formula  space group  case  method  remark  energy of formation [eV]
InAl3P2Sb2  P3m1  neutral Al vacancy (next to 4 Sb), 32-atom cell, from the pure elements  DFT-LDA  doubtful: it includes the strain energy of another functional's geometry  2.39
Ca5Mg4Al  P4/mmm  neutral Ca vacancy (site 1 of 3), 40-atom cell, from the pure elements  HSE06 hybrid DFT  doubtful: it includes the strain energy of another functional's geometry  1.20